Q: What does HSE06+SOC give for electrons in the conduction band of ordered Mg₀.₂Hg₀.₈Te (space group I-4m2)?
A: The maximum S²σ/τ at 300 K is 0.62 ×10¹⁰ W/(m K² s), the maximum S²σ/τ at 600 K is 1.8 ×10¹⁰ W/(m K² s) and the maximum S²σ/τ at 900 K is 3.6 ×10¹⁰ W/(m K² s).

Q: What does r2SCAN+U+rVV10 give for RbVCl₃ (space group P6₃/mmc) (T = 300 K)?
A: The ω at 50% κ_ph accumulation is 128 1/cm and the ω at 90% κ_ph accumulation is 274 1/cm.

Task: estimate the r2SCAN and r2SCAN+rVV10 result for MgTe (space group F-43m) (remark: signs depend on the cell's orientation).
Answer: ionic Pockels tensor component r41^ion 0.39 pm/V

Q: What does HSE06+SOC give for holes in HgCdS2 (space group Pna21)?
A: The maximum S²σ/τ at 300 K is 9.9 ×10¹⁰ W/(m K² s), the maximum S²σ/τ at 600 K is 29 ×10¹⁰ W/(m K² s) and the maximum S²σ/τ at 900 K is 48 ×10¹⁰ W/(m K² s).